The recoil ejection of Mg from the surface of MgO(100) surface without adsorbates (kick along the outward normal to the Mg atom, which has 5 Mg-O bonds to the surface and lies 0.04 Å below the highest atom, 1.41 nm² cell at 0 K) was studied in r2SCAN molecular dynamics (remark: not checked against measurements), where its estimated outward kinetic energy of the ejected Mg atom after a recoil of 12.64 eV equals 0.16 eV, its estimated outward kinetic energy of the ejected Mg atom after a recoil of 13.34 eV equals 0.86 eV and its estimated outward kinetic energy of the ejected Mg atom after a recoil of 15.94 eV equals 3.48 eV.